DFT results

BiCuTeO6 (P2/c, #13) | r2SCAN meta-GGA | electron mass (along c): 2.9 m_e | electron mass (along b): 3.1 m_e
MgNiFeO(PO4)2 (Pnma, #62) | r2SCAN+U | electron mass (along b): 1.9 m_e | electron mass (along a): 5.8 m_e
Ca2GeS3 (Immm) | r2SCAN meta-GGA | electron mass (along b): 0.073 m_e | electron mass (along a): 1.6 m_e | electron mass (along c): 9.1 m_e
Rb2LiNbS4 (Fddd, #70) | r2SCAN+rVV10 | electron mass (along a): 0.96 m_e | electron mass (along b): 1.9 m_e | electron mass (along c): 4.1 m_e
Cd2PbSiAs4 (I-4, #82) | r2SCAN+rVV10 | electron mass (in the ab plane): 0.020 m_e | electron mass (along c): 0.027 m_e
LiCmO2 (P21/c, #14) | r2SCAN meta-GGA | electron mass (along b): 0.84 m_e | electron mass (at 4° from the normal to the ab plane): 0.96 m_e | electron mass (at 4° from a): 1.1 m_e
TlAuCl2 (R-3m, #166) | r2SCAN+rVV10 | electron mass (in the ab plane): 1.1 m_e | electron mass (along c): 0.36 m_e
In3HfF9 (Cc, #9) | r2SCAN meta-GGA | electron mass (at 4° from c): 0.97 m_e | electron mass (along b): 2.2 m_e | electron mass (at 4° from the normal to the bc plane): 21 m_e
YBiFe6(BO3)8 (P2, #3) | r2SCAN+U | electron mass (along c): 21 m_e
CoGeS (P21/c) | r2SCAN meta-GGA | electron mass (at 9° from the normal to the ab plane): 1.5 m_e | electron mass (at 9° from a): 3.1 m_e | electron mass (along b): 3.4 m_e
RbBaYCl6 (P-31c, #163) | r2SCAN+rVV10 | electron mass (in the ab plane): 3.1 m_e | electron mass (along c): 7.5 m_e
bazirite (BaZrSi3O9) | r2SCAN meta-GGA | electron mass (in the ab plane): 7.9 m_e | electron mass (along c): 0.83 m_e